First-principles data

## amorphous-phase InGaZnO4, O atom (neighbours Ga at 1.87 Å (which has 4 O), Zn at 1.93 Å (4 O), In at 2.08 Å (5 O); 2.76 Å from the defect) at an O vacancy (charge +2; the missing O was bonded to 2 In and 1 Zn; nearest metals Zn at 2.0 Å, In at 2.1 Å, In at 2.3 Å, Zn at 2.7 Å and Zn at 3.1 Å)
LAK with a full core hole on r2SCAN geometries results
remark: such values missed their lab check; a learned potential made the glass
change in oxygen K-edge X-ray absorption onset energy from that of the same atom without the defect: -0.18 eV
O K-edge absorption centroid shift relative to the same atom without the defect: -0.13 eV

## a-InGaZnO (In:Ga:Zn = 1:1:2), O atom (neighbours Ga at 1.80 Å (which has 4 O), Ga at 2.06 Å (6 O), In at 2.11 Å (5 O); 3.51 Å from the defect) at an O vacancy (charge 0; the missing O was bonded to 1 In, 1 Ga and 2 Zn; nearest metals Zn at 1.6 Å, Zn at 1.7 Å, In at 2.1 Å, Ga at 2.9 Å and Ga at 3.7 Å)
r2SCAN with a full core hole results
remark: such values missed their lab check; a learned potential made the glass; includes a lasting rearrangement of the glass
change in oxygen K-edge X-ray absorption onset energy from that of the same atom without the defect: -0.35 eV
O K-edge absorption centroid shift relative to the same atom without the defect: -0.26 eV

## amorphous In-Ga oxide (In:Ga = 3:1), O atom (neighbours In at 2.07 Å (which has 4 O), In at 2.15 Å (6 O), In at 2.20 Å (6 O); 2.83 Å from the defect) at an O vacancy (charge 0; the missing O was bonded to 2 In and 1 Ga; nearest metals Ga at 1.6 Å, In at 2.0 Å, In at 2.2 Å, Ga at 3.0 Å and In at 3.5 Å)
r2SCAN with half a core hole results
remark: such values missed their lab check; a learned potential made the glass
change in oxygen K-edge X-ray absorption onset energy from that of the same atom without the defect: -0.75 eV
O K-edge absorption centroid shift relative to the same atom without the defect: -0.32 eV

## amorphous indium-gallium oxide (1:1 In:Ga), O atom (neighbours Ga at 1.87 Å (which has 4 O), Ga at 1.88 Å (4 O), Ga at 1.91 Å (3 O); 3.16 Å from the defect) at an O vacancy (charge 0; the missing O was bonded to 2 In and 1 Ga; nearest metals Ga at 1.5 Å, In at 1.7 Å, In at 2.7 Å, Ga at 3.1 Å and Ga at 3.2 Å)
LAK with a full core hole on r2SCAN geometries results
remark: such values missed their lab check; a learned potential made the glass
change in oxygen K-edge X-ray absorption onset energy from that of the same atom without the defect: -0.28 eV
O K-edge absorption centroid shift relative to the same atom without the defect: 0.22 eV

## a-InGaZnO (In:Ga:Zn = 2:1:2), O atom (of a hydroxyl; neighbours Zn at 2.11 Å (which has 4 O), In at 2.28 Å (5 O), In at 2.48 Å (5 O); H at 0.982 Å; 0.98 Å from the defect) at interstitial H (charge +1; as a hydroxyl; nearest metals In at 2.5 Å, Zn at 2.7 Å, In at 2.8 Å, Ga at 2.9 Å and In at 3.1 Å)
r2SCAN with half a core hole results
remark: such values missed their lab check; a learned potential made the glass
change in oxygen K-edge X-ray absorption onset energy from that of the same atom without the defect: 1.70 eV
O K-edge absorption centroid shift relative to the same atom without the defect: 1.43 eV

## a-InGaZnO (In:Ga:Zn = 4:1:1), O atom (of a hydroxyl; neighbours In at 2.12 Å (which has 6 O), In at 2.20 Å (6 O), In at 2.38 Å (6 O); H at 0.984 Å; 0.98 Å from the defect) at interstitial H (charge +1; as a hydroxyl; nearest metals In at 2.7 Å, In at 2.7 Å, In at 2.8 Å, In at 3.0 Å and In at 3.1 Å)
LAK with a full core hole on r2SCAN geometries results
remark: such values missed their lab check; a learned potential made the glass; the structure isn't a minimum in HSE06; includes a lasting rearrangement of the glass
change in oxygen K-edge X-ray absorption onset energy from that of the same atom without the defect: 2.03 eV
O K-edge absorption centroid shift relative to the same atom without the defect: 1.29 eV

## a-InGaZnO (In:Ga:Zn = 10:1:1), O atom (of a hydroxyl; neighbours In at 2.10 Å (which has 6 O), In at 2.20 Å (6 O), In at 2.27 Å (6 O); H at 1.037 Å; 1.04 Å from the defect) at interstitial H (charge +1; as a hydroxyl; nearest metals In at 2.5 Å, In at 2.6 Å, In at 2.8 Å, In at 2.9 Å and In at 2.9 Å)
LAK with a full core hole on r2SCAN geometries results
remark: such values missed their lab check; a learned potential made the glass; the structure isn't a minimum in HSE06; includes a lasting rearrangement of the glass
change in oxygen K-edge X-ray absorption onset energy from that of the same atom without the defect: 1.19 eV
O K-edge absorption centroid shift relative to the same atom without the defect: 0.86 eV